Calculated properties

Experimentally, ZnSnP2 (I-42d) has a formation enthalpy of -86.6 kJ/mol. Within r²SCAN+D4, chalcopyrite ZnSnP2 in I-42d is found to have a formation energy of -0.27 eV atom⁻¹.